Within mBJ, YSc2N3 in P-3m1 is found to have an electron band mass of 0.32 m0.